Computed values

At the vdW-DF-cx level, a freestanding sheet of 1T-SnS2 (N = 2 layers) shows an electron affinity (EA) of 5.34 eV. In experiments on SnS2 (P-3m1), the electron affinity is 4.16 eV (single crystal, 300 K, slight surface contamination, possible band bending, XPS and IPES). According to DFT (PBEsol), As1 Tl1 (110) (space group F-43m, cubic) (film thickness 13.5 Å) has an electron affinity (EA) of 4.55 eV. According to WC, a sheet of ScBiSb2Te6 (remark: doubtful) has an electron affinity (EA) of 4.03 eV. At the BLYP level, chalcopyrite CdGeAs2 (110) (space group I-42d, tetragonal) (film thickness 8.6 Å) shows an electron affinity (EA) of 4.10 eV. At the DFT (r2SCAN) level, the point defect V_S^{×} (site 1 of 5) in a sheet of Ga4 In2 S5 Se1 (supercell size: 36 atoms) (remark: doubtful) shows an electron affinity (EA) of 4.71 eV. According to DFT (r2SCAN), a (001) film of OsSe2 (about 9 Å thick) has an electron affinity (EA) of 4.53 eV. At the DFT (r2SCAN) level, Hg1 O4 S1 (100) (space group Pmn21, orthorhombic) (film thickness 16.4 Å) shows an electron affinity (EA) of 5.94 eV. At the DFT (PBEsol) level, Cd1 Pb1 Te2 (11-20) (space group R-3m, rhombohedral) (film thickness 4.4 Å) shows an electron affinity (EA) of 3.91 eV. According to HSE06@PBE, a sheet of rhombohedral Bi2Se3 (space group R-3m) (3 layers) has an electron affinity (EA) of 4.94 eV. At the HSE06@PBE level, Ge1 Se1 Sn2 Te2 (11-20) (space group P3m1, trigonal) (film thickness 4.3 Å) shows an electron affinity (EA) of 3.70 eV. At the PBEsol+D3(BJ) level, a freestanding sheet of ordered GaSe0.5S0.5 (space group P-3m1, trigonal) (1L) (remark: doubtful) shows an electron affinity (EA) of 3.53 eV. At the hybrid DFT (HSE06) level, the (11-20) surface of In2NP (space group P3m1) (7.8 Å film) shows an electron affinity (EA) of 4.44 eV. According to DFT (r2SCAN), ordered Ge0.5Si0.5O2 (100) (space group Cmmm, orthorhombic) (film thickness 9.1 Å) has an electron affinity (EA) of 4.86 eV. At the r2SCAN+rVV10 level, zinc-blende TaC (110) (film thickness 6.8 Å) shows an electron affinity (EA) of 4.11 eV. According to DFT-LDA, the (010) surface of Rb2CaHfSe4 (space group C2/m) (4.0 Å film) has an electron affinity (EA) of 2.67 eV. According to r2SCAN+rVV10, O3-type NaCrS2 (11-20) (film thickness 7.1 Å) has an electron affinity (EA) of 4.02 eV. According to PBE0@PBE, a freestanding sheet of γ-GaSe (1L) has an electron affinity (EA) of 3.16 eV. Measurements on GaSe (phase not stated) find an electron affinity of 3.35 eV. At the RPBE level, the (100) facet of argutite (GeO2) (film thickness 11.2 Å) shows an electron affinity (EA) of 6.56 eV. According to DFT (PBEsol), As1 Ga3 P2 (100) (space group Cmc21, orthorhombic) (film thickness 17.5 Å) has an electron affinity (EA) of 3.93 eV. At the DFT (PBEsol) level, Bi1 Na1 S2 (11-20) (space group R-3m, rhombohedral) (film thickness 8.0 Å) shows an electron affinity (EA) of 2.99 eV. According to vdW-DF-cx, the (100) surface of tetragonal WO3 (space group P4/ncc) (5.2 Å film) has an electron affinity (EA) of 5.28 eV. Experiment gives WO3 (P21/c) an electron affinity of 6.4 eV. According to SCAN, a freestanding sheet of S1 Se1 W1 (space group R3m, rhombohedral) (N = 2 layers) (remark: doubtful) has an electron affinity (EA) of 3.37 eV. According to HSE06@PBE, Al1 B1 N2 (010) (space group Cm, monoclinic) (film thickness 6.7 Å) has an electron affinity (EA) of 2.55 eV. At the LAK level, a freestanding sheet of Pt1 S2 shows an electron affinity (EA) of 4.59 eV. According to DFT-LDA, Al1 As3 Ga2 (010) (space group Imm2, orthorhombic) (film thickness 18.1 Å) has an electron affinity (EA) of 4.46 eV. At the DFT-LDA level, the (10-10) surface of Pb3SeTe2 (space group P-3m1) (7.8 Å film) shows an electron affinity (EA) of 4.41 eV. According to r2SCAN+D3(BJ), a freestanding sheet of Al2 Cl1 P1 (space group Pmn21, orthorhombic) (1L) has an electron affinity (EA) of 5.35 eV. According to PBE+D3(BJ), As1 I1 Mg2 (11-20) (space group R3m, rhombohedral) (film thickness 8.8 Å) has an electron affinity (EA) of 3.83 eV. At the HSEsol level, F4 Fe1 Mg1 (100) (space group Cmmm, orthorhombic) (film thickness 10.0 Å) shows an electron affinity (EA) of 3.75 eV. According to DFT (PBEsol), the (100) surface of Ga2PSb (space group Pmn21) (4.1 Å film) has an electron affinity (EA) of 3.81 eV. According to DFT (PBE), ε-In2S3 (10-11) (film thickness 8.2 Å) has an electron affinity (EA) of 5.30 eV. At the HSEsol level, As1 In3 P1 Sb1 (010) (space group Imm2, orthorhombic) (film thickness 8.9 Å) shows an electron affinity (EA) of 3.92 eV.